DFT results

## CoAgCu in I4mm
LDA results
lattice constant a: 2.611 Å
lattice constant c: 10.95 Å
density: 10.25 g/cm³
mean distance to the nearest neighbour: 2.495 Å
shortest distance between two atoms: 2.437 Å

## ordered Ga0.75Al0.25As in Cm
GGA-PBE results
lattice constant a: 15.11 Å
lattice constant b: 4.065 Å
lattice constant c: 7.028 Å